Q: What does r2SCAN give for ZrGe (Pnma)?
A: The minimum Grüneisen parameter of zone-center modes above 50 cm⁻¹ is 1.20, the Grüneisen parameter γ of the highest Γ-point mode is 1.89, the pressure derivative of the highest zone-centre vibrational frequency is 3.69 cm⁻¹ per GPa, the highest zone-centre vibrational wavenumber excluding the longitudinal-optical (LO) shift is 255 1/cm, the pressure-induced shift rate of the highest-frequency Raman peak is 3.69 cm⁻¹ per GPa and the bulk modulus from hydrostatic compression is 131 GPa.

Task: estimate the r2SCAN+rVV10 result for the (221) surface plane of (BF<sub>3</sub>)(PF<sub>3</sub>) (P2<sub>1</sub>3) (remark: perhaps lowered by a distortion).
Answer: surface energy per unit area 0.04 J m⁻²

Task: estimate the r2SCAN result for Ho<sub>7</sub>FeNi<sub>8</sub>Sb<sub>8</sub> (F-43m).
Answer: volume 20.3 A^3/atom

Task: estimate the PBEsol result for Sc<sub>5</sub>Se<sub>4</sub> (R-3m) (remark: the magnetic order is undecided).
Answer: largest site-resolved magnetic moment 0.18 Bohr magnetons, saturation magnetization 0.05 T, magnitude of the spin polarization at the Fermi level 21 % and energy of the lowest non-ferromagnetic order relative to the ferromagnetic state 1 meV per magnetic atom

Task: estimate the r2SCAN+U with the gap of HSE06, with independent particles result for CoVO4 (P43).
Answer: k<sub>film</sub>(365 nm) 1.06 and n<sub>film</sub>(365 nm) 3.84

Q: What does r2SCAN give for MnCo<sub>4</sub> (R-3m)?
A: The K<sub>0</sub> is 184 GPa.

Q: What does r2SCAN give for Y<sub>2</sub>CrO<sub>5</sub> (Pnma)?
A: The shear modulus is 71 GPa and the Young's modulus (Y) is 183 GPa.

Task: estimate the r2SCAN result for Fe<sub>2</sub>Co<sub>7</sub>Al<sub>2</sub>B<sub>8</sub> (Immm).
Answer: enthalpy of formation -0.30 eV atom⁻¹

Task: estimate the r2SCAN result for orthorhombic HoCo2NiB2 (Cmmm, orthorhombic) (remark: 4f moments left out).
Answer: largest site-resolved magnetic moment 0.66 Bohr magnetons, saturation magnetization 0.00 T, magnitude of the spin polarization at the Fermi level 0.00 % and energy of the lowest non-ferromagnetic order relative to the ferromagnetic state -8 meV per magnetic atom

Task: estimate the r2SCAN+rVV10 result for Li<sub>2</sub>BaGeSe<sub>4</sub> (I-42m).
Answer: volume 25.4 A^3/atom

Q: What does r2SCAN give for the (11-2) triclinic K3Pb5ThF17 surface (P1, triclinic)?
A: The surface energy per unit area is 0.35 J m⁻².

Q: What does r2SCAN+U give for CuPdPt<sub>2</sub>O<sub>7</sub> (Cmmm)?
A: The enthalpy of formation is -0.62 eV atom⁻¹.

Q: What does AMSET without the carriers' screening of phonons (r2SCAN's bands fitted to HSE06's, with spin-orbit coupling) give for Zr2Ni2InBi (I-42d) (temperature: 900, bands: hse06, carriers: electrons, doping: 19)?
A: The n-type carrier mobility at 900 K computed with AMSET is 82 cm² V⁻¹ s⁻¹, the μ<sub>e</sub> (AMSET, 900 K, second-best axis) is 80 cm² V⁻¹ s⁻¹, the POP share of the total electron scattering rate at 900 K (pure crystal) is 98 %, the polar optical phonon scattering rate of electrons in the pure crystal at 900 K is 39.4 per ps, the μ<sub>e</sub> (n = 10¹⁹ cm⁻³, 900 K, AMSET) is 75 cm² V⁻¹ s⁻¹ and the AMSET n-type conductivity at 900 K for n = 10¹⁹ cm⁻³ is 245 S/cm.

Q: What does r2SCAN+U give for MnTiO<sub>4</sub> (Cmmm) (temperature: 300)?
A: The four-phonon contribution to the total scattering rate of heat-carrying phonons at 300 K (BTE, r2SCAN+U) is 6.3 % and the r2SCAN+U BTE phonon MFP at 50% thermal conductivity accumulation at 300 K is 41.1 nm.

Task: estimate the the Bethe-Salpeter equation for an X-ray absorption spectrum (on r2SCAN's bands) result for ordered Rb<sub>0.75</sub>Li<sub>0.25</sub>Br (P4/nmm).
Answer: Li K-edge XANES first-peak cross section (BSE) 15.3 Mb

Task: estimate the r2SCAN result for Ta<sub>2</sub>VMn<sub>3</sub>(01-12) (P-3m1) (non-spin-polarized).
Answer: electron work function 4.74 eV